{"compound": "4H-SiC", "space_group": "P63mc", "system": "As on Si's site next to Mg on Si's site, 4H polytype, charge +1, spin 1, on the hexagonal site of Si and the quasi-cubic site of Si, about Cs symmetry, nucleus: Si with 4 C at 1.85 to 1.89 Å, 3.77 Å from the atom with the most spin, mean of 2 alike", "method": "DD-PBE0 on HSE06 geometries", "remark": "the isotropic part lacks core polarization", "Fermi-contact hyperfine coupling a for silicon-29 [MHz]": 12.1, "²⁹Si anisotropic hyperfine parameter b (with A∥ = a + 2b) [MHz]": -1.08}